First-principles data

With r2SCAN+rVV10, we obtain for Li3Tl2Br5 (C2/m, no. 12) a hole mass (at 12° from the normal to the bc plane) of 0.53 m_e, a hole mass (along b) of 0.77 m_e and a hole mass (at 12° from c) of 1.2 m_e.
Calculations on copper aluminate spinel with HSE06 yield a sizes of the largest moments within atomic spheres (Cu) of 0.78 μB.